Calculated properties

crystal & symmetry & functional & remark & La4Ti3O12–La4Hf3O12 mixing energy (R-3 endmembers as reference) [meV atom⁻¹] \\
\hline
TiHf2La4O12 & R-3 & PBEsol+U & doubtful: it includes the strain energy of another functional's geometry & 5.411 \\